DFT results

crystal  space group  case  theory  specific surface energy [J m⁻²]
Cu3O4  P-1  (021)-oriented surface  r²SCAN+U+rVV10  1.17
Ba2SiTe4  P21/m  (10-1) surface  r²SCAN+rVV10  0.30
calcium magnesium cadmium phosphide CaMgCdP2  P3m1  (11-20)-oriented surface  r²SCAN  0.94
tantalum tungsten germanide TaW2Ge  P4/nmm  (001)-oriented surface  PBEsol  1.06